DFT results

a 4-layer stack of WSe2 in AbA CaC AcA CaC stacking, sites lettered from the bottom, anions in capitals
functional: r2SCAN+rVV10
remark: not checked against measurements
mean electrostatic potential at layer 2's atoms minus layer 1's (from the bottom): 54.5 mV
electron transfer upward from layer 1 to layer 2: -1.52 ×10¹² cm⁻²
mean electrostatic potential at layer 3's atoms minus layer 2's (from the bottom): 0.4 mV
electron transfer upward from layer 2 to layer 3: 0.01 ×10¹² cm⁻²
mean electrostatic potential at layer 4's atoms minus layer 3's (from the bottom): -7.2 mV
electron transfer upward from layer 3 to layer 4: 0.09 ×10¹² cm⁻²

5-layer stack of MoS2 in AbA BcB AbA BcB CaC stacking, bottom-up stacking notation, uppercase anions
functional: rev-vdW-DF2 with spin-orbit coupling
remark: not checked against measurements
mean electrostatic potential at layer 2's atoms minus layer 1's (from the bottom): -51.1 mV
mean electrostatic potential at layer 3's atoms minus layer 2's (from the bottom): 60.1 mV
mean electrostatic potential at layer 4's atoms minus layer 3's (from the bottom): -61.9 mV
mean electrostatic potential at layer 5's atoms minus layer 4's (from the bottom): -71.1 mV

3-layer stack of H-MoTe2 in AbA BcB AbA stacking, bottom-up stacking notation, uppercase anions
functional: optB86b-vdW
remark: not checked against measurements
mean electrostatic potential at layer 2's atoms minus layer 1's (from the bottom): -42.3 mV
mean electrostatic potential at layer 3's atoms minus layer 2's (from the bottom): 42.3 mV

5-layer stack of WS2 in AbA BcB AbA BaB CbC stacking, bottom-up stacking notation, uppercase anions
functional: optB86b-vdW
remark: not checked against measurements
mean electrostatic potential at layer 2's atoms minus layer 1's (from the bottom): -48.8 mV
mean electrostatic potential at layer 3's atoms minus layer 2's (from the bottom): 56.2 mV
mean electrostatic potential at layer 4's atoms minus layer 3's (from the bottom): 0.5 mV
mean electrostatic potential at layer 5's atoms minus layer 4's (from the bottom): 49.7 mV

a 3-layer stack of GaSe in AbbA BaaB AbbA stacking, sites lettered from the bottom, anions in capitals
functional: HSE06 on r2SCAN+rVV10 geometries
remark: not checked against measurements
mean electrostatic potential at layer 2's atoms minus layer 1's (from the bottom): 8.5 mV
mean electrostatic potential at layer 3's atoms minus layer 2's (from the bottom): -8.5 mV

a 3-layer stack of InSe in AbbA CaaC AccA stacking, sites lettered from the bottom, anions in capitals
functional: rev-vdW-DF2
remark: not checked against measurements
mean electrostatic potential at layer 2's atoms minus layer 1's (from the bottom): 26.1 mV
mean electrostatic potential at layer 3's atoms minus layer 2's (from the bottom): -20.1 mV

3-layer stack of BN in Ab Ba Ab stacking, bottom-up stacking notation, uppercase anions
functional: rev-vdW-DF2 with spin-orbit coupling
remark: not checked against measurements
mean electrostatic potential at layer 2's atoms minus layer 1's (from the bottom): 26.9 mV
mean electrostatic potential at layer 3's atoms minus layer 2's (from the bottom): -26.9 mV

4-layer MoSe$_2$ vdW stack with AbA/BcB/CaC/AcA interlayer registry, bottom-up stacking notation, uppercase anions
functional: HSE06 on r2SCAN+rVV10 geometries
remark: not checked against measurements
mean electrostatic potential at layer 2's atoms minus layer 1's (from the bottom): -38.8 mV
mean electrostatic potential at layer 3's atoms minus layer 2's (from the bottom): -47.6 mV
mean electrostatic potential at layer 4's atoms minus layer 3's (from the bottom): -8.8 mV

3-layer stack of MoSi2N4 in AbBcBbA CaAbAaC AcCbCcA stacking, bottom-up stacking notation, uppercase anions
functional: rev-vdW-DF2
remark: not checked against measurements
mean electrostatic potential at layer 2's atoms minus layer 1's (from the bottom): -127.4 mV
mean electrostatic potential at layer 3's atoms minus layer 2's (from the bottom): -4.0 mV